First-principles data

## monoclinic Sc$_{4}$Ti$_{2}$N$_{3}$S$_{3}$ (C2/c)
r2SCAN results
avg. Bader charge (Sc): 1.71 e
avg. Bader charge (Ti): 1.62 e
avg. Bader charge (N): -1.96 e
avg. Bader charge (S): -1.39 e

## monoclinic Bi$_{3}$CuS$_{5}$ (C2/m)
r2SCAN results
calculated direct-gap volume deformation potential a$_{V}$: -2.39 eV
bulk modulus B: 35.5 GPa

## Rb2Ca2BiAs (P4mm)
r²SCAN+rVV10 shifted to the HSE06 gap results
calculated absorption onset relative to the band gap: 0.11 eV
energy at which direct absorption first reaches 10 per micrometre: 2.52 eV
α at 589 nm (direct transitions only): 2.1 per μm
maximum theoretical PV efficiency for a 0.5-micrometer-thick absorber (direct absorption only): 24.8 %

## Al2Te2O7 (C2/c)
r²SCAN shifted to the HSE06 gap results
energy at which direct absorption first reaches 1 per micrometre: 4.38 eV
calculated absorption onset relative to the band gap: 0.15 eV
energy at which direct absorption first reaches 10 per micrometre: 5.02 eV
α at 589 nm (direct transitions only): 0.00 per μm
maximum theoretical PV efficiency for a 0.5-micrometer-thick absorber (direct absorption only): 0.0 %

## cubic BaRh$_{4}$As$_{12}$ (Im$\bar{3}$)
r2SCAN results
electronic density of states at the Fermi level N(E$_{F}$): 0.45 per eV per atom

## trigonal CoVAsO$_{6}$ (P$\bar{3}$1c)
r²SCAN+U results
avg. Bader charge (Co): 1.52 e
avg. Bader charge (V): 2.39 e
avg. Bader charge (As): 2.90 e
avg. Bader charge (O): -1.13 e

## Ba2PtAu6Zn (C2/m)
r2SCAN results
ε″ (interband, 0.5 eV): 48
ε″ (interband, 0.75 eV): 34
ε″ (interband, 1 eV): 26
ε″ (interband, 1.25 eV): 19
ε″ (interband, 1.5 eV): 15
ε″ (interband, 2 eV): 13

## Mg4Cu2Ga5 (P2/m)
r2SCAN results
electronic density of states at the Fermi level N(E$_{F}$): 0.29 per eV per atom

## orthorhombic BaLaAg$_{4}$ (Pmmm)
r2SCAN results
4d-projected electron count per Ag site in the occupied bands: 9.8
band center ε_4d − E$_{F}$ of occupied Ag states: -5.00 eV

## Ti5Co6Ga (Immm)
r2SCAN results
stiffness coefficient c$_{11}$: 302 GPa
stiffness coefficient c$_{12}$: 107 GPa
stiffness coefficient c$_{13}$: 94.1 GPa
stiffness coefficient c$_{22}$: 272 GPa
stiffness coefficient c$_{23}$: 113 GPa
stiffness coefficient c$_{33}$: 298 GPa

## Mn3Ni4Al (I4/mmm)
r2SCAN results
electronic density of states at the Fermi level N(E$_{F}$): 0.42 per eV per atom

## K3Cr(PO4)2 (C2/m)
r²SCAN+U results
electron density-of-states effective mass: 20 m₀
N$_{c}$ at 300 K: 2.2e+21 cm^-3
energy difference from the first conduction band to the next with the same spin: 0.08 eV
effective mass of holes: 5.8 m₀
m$_{dh}$*: 8.4 m₀
hole effective density of states (Nv) at 300 K: 6.1e+20 cm^-3

## orthorhombic YScCu$_{10}$ (Pmmm)
r2SCAN results
yttrium electric field gradient (V$_{zz}$): 6.57 ×10²¹ V/m²
asymmetry parameter η of the Y EFG tensor: 0.03
scandium electric field gradient (V$_{zz}$): 3.87 ×10²¹ V/m²
asymmetry parameter η of the Sc EFG tensor: 0.08
Sc quadrupolar coupling constant C$_{Q}$ (absolute value): 20.6 MHz
highest pure quadrupole resonance frequency of scandium: 4.41 MHz

## Sr3Pd4Zn2 (C2/m)
r2SCAN results
bandwidth of hyperbolic dispersion: 0.00 eV
⟨ε$_{2}$^inter⟩ (800–2500 nm): 21

## monoclinic Na$_{4}$SnO$_{3}$ (Cc)
r²SCAN shifted to the HSE06 gap results
589 nm refractive index along an indicatrix axis inclined at 35° to a: 2.00
refractive index along the b axis at 589 nm: 2.02
refractive index n for 589 nm light polarised at 55° to the c axis: 2.10

## triclinic LaO$_{2}$ (P$\bar{1}$)
r2SCAN results
O–O nearest-neighbor distance: 1.33 Å
closest La–O contact distance: 2.36 Å

## rhombohedral RaThBi$_{2}$ (R$\bar{3}$m)
r²SCAN+rVV10 results
formation energy relative to the convex hull: 0.0 meV per atom
cohesive energy of the solid: 4.25 eV per atom
volumetric mass density: 8.93 g cm⁻³
SOC-corrected formation energy: -0.968 eV per atom

## YMgAu2Ga2 (P-3m1)
r2SCAN results
highest pure quadrupole resonance frequency of gallium: 21.5 MHz

## orthorhombic Mo$_{2}$OsB$_{2}$ (Pnnm)
r2SCAN results
volume-normalised absorption cross-section of a small spherical particle in water over 400–700 nm: 12 μm²/μm³
volume-normalised absorption cross-section of a small spherical particle in water over 700–1350 nm: 3.4 μm²/μm³

## CaAc2NpO6 (P21/c)
r²SCAN+U results
5f-projected electron count per Np site in the occupied bands: 3.8
neptunium 5f band centre (filled states only, valence band top at zero): -0.83 eV
2p-projected electron count per O site in the occupied bands: 4.8
oxygen 2p band centre (filled states only, valence band top at zero): -3.02 eV

## triclinic C$_{14}$H$_{11}$F$_{2}$N$_{3}$S (P$\bar{1}$)
r²SCAN+rVV10 results
sulfur electric field gradient (V$_{zz}$): -22.4 ×10²¹ V/m²
asymmetry parameter η of the S EFG tensor: 0.85
S quadrupolar coupling constant C$_{Q}$ (absolute value): 37.6 MHz
highest pure quadrupole resonance frequency of sulfur: 20.9 MHz

## orthorhombic BaCaCu$_{2}$ (Amm2)
r2SCAN results
volume-normalised absorption cross-section of a small spherical particle in water over 400–700 nm: 34 μm²/μm³
volume-normalised absorption cross-section of a small spherical particle in water over 700–1350 nm: 7.4 μm²/μm³

## triclinic C$_{28}$H$_{28}$O$_{2}$P$_{2}$ (P$\bar{1}$)
r²SCAN+rVV10 results
hole effective mass m$_{h}$* at 25° from the (100) normal: 4.4 m₀
effective mass of holes in a direction inclined at 14° to [1$\bar{1}$0]: 7.9 m₀
hole effective mass at 16° from the c axis: 29 m₀

## cubic Zr$_{3}$Zn$_{2}$O (P4$_{1}$32)
r2SCAN results
4d-projected electron count per Zr site in the occupied bands: 3.2
band center ε_4d − E$_{F}$ of occupied Zr states: -1.78 eV
3d-projected electron count per Zn site in the occupied bands: 9.9
band center ε_3d − E$_{F}$ of occupied Zn states: -7.07 eV
2p-projected electron count per O site in the occupied bands: 4.8
band center ε_2p − E$_{F}$ of occupied O states: -6.76 eV